When the (100) surface of Ag2GeSSe2 [Cmc21] (6.1 Å film) is calculated with HISS, the calculated band gap E$_g$ is 2.62 eV.

We ran PBEsol+D3(BJ) on Ga$_3$NP$_2$(010) [Imm2, no. 44] (21.9 Å film) and found that its calculated band gap E$_g$ is 0.27 eV.